Computed values

Q: What does DFT (r2SCAN) give for MoCo3Pt4 [I4/mmm]?
A: The cell length a is 3.801 Å, the c-axis lattice parameter is 15.37 Å, the crystal density is 15.75 g/cm3 and the nearest-neighbor distance averaged over all atoms is 2.680 Å.

Task: estimate the DFT (r2SCAN) result for Ga₂AlAs₂Sb [P3m1].
Answer: cell length a 4.114 Å, c-axis lattice parameter 20.37 Å, crystal density 4.871 g/cm3 and nearest-neighbor distance averaged over all atoms 2.502 Å

Task: estimate the DFT (r2SCAN) result for B₇N₅P₂ [R3m].
Answer: cell length a 2.744 Å, c-axis lattice parameter 47.89 Å, crystal density 3.313 g/cm3, nearest-neighbor distance averaged over all atoms 1.608 Å, shortest N–neighbor distance in the first coordination shell 1.554 Å and maximum first-shell N–neighbour separation r_max 1.665 Å

Q: What does DFT (r2SCAN) give for Pb4GeS5 [I4]?
A: The cell length a is 9.292 Å, the c-axis lattice parameter is 5.950 Å, the crystal density is 6.863 g/cm3, the nearest-neighbor distance averaged over all atoms is 2.778 Å, the shortest Pb–neighbor distance in the first coordination shell is 2.924 Å and the maximum first-shell Pb–neighbour separation r_max is 3.059 Å.